Calculated properties

Formula; Space group; Functional; Remark; Result
SrAcGaO4; No. 107; r2SCAN+D4; doubtful; directional harmonic mean hole mass ⟨1/m_h*⟩⁻¹ 1.948 m_e
LaBiO2S; I4mm; GGA-PBEsol; doubtful; directional harmonic mean hole mass ⟨1/m_h*⟩⁻¹ 1.609 m_e
Hf2PtS4Se2; C2/m; AK13; -; directional harmonic mean hole mass ⟨1/m_h*⟩⁻¹ 0.632 m_e
B4Se4Cl3F; Amm2; r2SCAN+D4; -; "directional harmonic mean hole mass ⟨1/m_h*⟩⁻¹ 0.782 m_e; mixing energy relative to BSeF and BSeCl in the Amm2 structure -2.667 meV atom⁻¹"
CdMg2S2Se; No. 44; vdW-DF3-opt2; doubtful; directional harmonic mean hole mass ⟨1/m_h*⟩⁻¹ 0.854 m_e
BaPbSe2; No. 123; rSCAN; -; directional harmonic mean hole mass ⟨1/m_h*⟩⁻¹ 0.212 m_e
MgPbTi2O6; No. 25; DFT-LDA; doubtful; directional harmonic mean hole mass ⟨1/m_h*⟩⁻¹ 1.427 m_e
CsSrAs; P4/nmm; GGA-PBEsol; -; "directional harmonic mean hole mass ⟨1/m_h*⟩⁻¹ 0.919 m_e; G_VRH 8.34 GPa; Hill-averaged Young's modulus 21.79 GPa; elastic stiffness c11 36.19 GPa; elastic stiffness c12 5.58 GPa"